{"formula": "Er2CBi", "sg": "P63/mmc", "xc": "PBEsol, quasi-harmonic to first order", "DFT-PBEsol average linear TEC in the range 300–1000 K [10⁻⁶/K]": 13.5, "average linear thermal expansion coefficient at 300 K (PBEsol) [10⁻⁶/K]": 12.9, "GGA-PBEsol mean Grüneisen coefficient at 300 K": 1.91, "PBEsol temperature derivative of pressure at constant volume at 300 K [MPa/K]": 3.40}
{"formula": "L10 AgAu", "sg": "P4/mmm", "xc": "r2SCAN meta-GGA", "density ρ [g/cm^3]": 14.58, "decomposition energy ΔEd (compound minus competing phases) [meV atom⁻¹]": -6, "energy of cohesion [eV/atom]": 3.22, "D(EF) [per eV per atom]": 0.26}
{"formula": "YPd4In3", "sg": "Im-3m", "xc": "r2SCAN meta-GGA", "magnetic moment [μB/atom]": 0.00}
{"formula": "TbNi2Sn2", "sg": "P4/nmm", "xc": "r2SCAN meta-GGA", "remark": "4f moments left out", "magnetic moment [μB/atom]": 0.00}
{"formula": "Ba2Zn2Sb3", "sg": "I4/mmm", "xc": "r2SCAN+rVV10", "fraction of incident solar radiation absorbed by a flat surface [%]": 61, "negative of the ratio of the real to the imaginary part of the permittivity at 1550 nm": 0.73, "reflectivity R(λ = 1550 nm) [%]": 63, "visible light transmission (VLT) at 10 nm film thickness [%]": 35, "reflectance difference between polarizations at 1550 nm [points]": 45, "intermediate principal plasma energy normalized to the largest": 1}
{"formula": "Nb2O5", "sg": "Pbam", "xc": "HSE06 hybrid DFT", "remark": "without LO-TO splitting", "top zone-centre optical mode [1/cm]": 862, "lab value": "Nb2O5 (H, P2/m): highest zone-centre phonon 995 cm⁻¹ (298 K)"}
{"formula": "TaH2", "sg": "Fm-3m", "xc": "anisotropic Eliashberg theory in PBEsol", "superconducting critical temperature Tc (anisotropic Migdal–Eliashberg) [K]": 5.1}
{"formula": "TbCd", "sg": "Pm-3m", "xc": "PBEsol, Reuss's bound at 300 K", "bulk modulus in the Reuss approximation at 300 K calculated with the PBEsol functional [GPa]": 60.5}